First-principles data

Q: What does vdW-DF-C09 give for H6 Mg2 Sr1 (P3̄1m, No. 162)?
A: The volume is 12.9 Å3/atom.

Task: estimate the rev-vdW-DF2 result for TiTaCo2Si2 (Amm2).
Answer: volume 13.1 Å3/atom